First-principles data

| formula | symmetry | experimental value | functional | result |
|---|---|---|---|---|
| lanthanum magnesium manganese oxide (La₄MgMn₃O₁₂) | #2 | - | r2SCAN+U | formation energy per atom -3.10 eV per atom |
| calcium magnesium palladium germanide (Ca₂MgPd₄Ge₃) | #115 | - | DFT-r2SCAN | imaginary dielectric function ε2 (interband only) at 0.5 eV 77; imaginary dielectric function ε2 (interband only) at 0.75 eV 47; imaginary dielectric function ε2 (interband only) at 1 eV 29; imaginary dielectric function ε2 (interband only) at 1.25 eV 21; imaginary dielectric function ε2 (interband only) at 1.5 eV 19; imaginary dielectric function ε2 (interband only) at 2 eV 9.8 |
| Er-Co-Ga compound Er₂Co₃Ga₉ | #63 | - | DFT-r2SCAN | density of states at the Fermi level 0.35 per eV per atom |
| C₄H₁₀CuN₁₂ | #14 | - | r2SCAN+rVV10 shifted to the HSE06 gap | long-wavelength refractive index 1.75; ε∞ 3.06; index of refraction at 589 nm 1.78; birefringence Δn at long wavelengths 0.241; birefringence (λ = 589 nm) 0.253; Abbe number 35 |
| NiCuGa4 | I4/mcm | - | DFT-r2SCAN | N_3d(EF) of Ni in states/(eV·Ni atom) 0.45; N_3d(EF) of Cu in states/(eV·Cu atom) 0.14; N_4s(EF) of Ga in states/(eV·Ga atom) 0.090; N_4p(EF) of Ga in states/(eV·Ga atom) 0.37 |
| SrPb2Sb2 | R-3m | - | r2SCAN+rVV10 | bulk modulus B 34 GPa |
| RhAsS₄ | #12 | - | r2SCAN with spin–orbit coupling | spin splitting of the valence band 0.00 meV; valence-band spin-splitting constant 0.00 eV Å; SOC-induced conduction-band spin splitting 0.00 meV; spin-splitting strength α in the conduction band 0.00 eV Å |
| C₈H₂₁NO₃Se | #2 | - | r2SCAN+rVV10 | hull distance 151 meV per atom; cohesive energy Ec 4.02 eV per atom; mass density 1.60 g/cc |
| cesium rubidium chromium oxide (CsRb₃Cr₂O₈) | #164 | - | DFT-r2SCAN | formation energy per atom -2.10 eV per atom |
| yttrium indium germanide (Y₂In₅Ge) | #47 | - | DFT-r2SCAN | imaginary dielectric function ε2 (interband only) at 0.5 eV 117; imaginary dielectric function ε2 (interband only) at 0.75 eV 62; imaginary dielectric function ε2 (interband only) at 1 eV 39; imaginary dielectric function ε2 (interband only) at 1.25 eV 36; imaginary dielectric function ε2 (interband only) at 1.5 eV 31; imaginary dielectric function ε2 (interband only) at 2 eV 26 |
| Sb | Imm2 | Sb (R-3m): bulk modulus = 38.3 GPa (298 K, isothermal) | r2SCAN+rVV10 | bulk modulus B 24 GPa |
| Y-Rh-Cu compound Y₃Rh₂Cu | #123 | - | DFT-r2SCAN | density of states at the Fermi level 0.62 per eV per atom |
| calcium tin phosphide (Ca₅Sn₂P₆) | #55 | - | DFT-r2SCAN | Sn–P nearest-neighbor distance 2.48 Å; Ca–P nearest-neighbor distance 2.90 Å |
| C₁₄H₁₃CuN₂O₆P | #2 | - | r2SCAN+rVV10 | carbon 2p occupation number per atom 2.7; normalized first moment of the occupied C 2p projected density of states about the VBM -5.26 eV; phosphorus 3p occupation number per atom 1.2; normalized first moment of the occupied P 3p projected density of states about the VBM -5.84 eV; oxygen 2p occupation number per atom 4.9; normalized first moment of the occupied O 2p projected density of states about the VBM -3.45 eV |
| K6H2I3Cl | C2/m | - | r2SCAN+rVV10 | hull distance 48 meV per atom; cohesive energy Ec 2.61 eV per atom; mass density 2.65 g/cc; formation energy with SOC -1.276 eV per atom |
| K4Al2Nb11O20F | I4/mmm | - | DFT-r2SCAN | splitting of the top two valence bands 0.00 eV |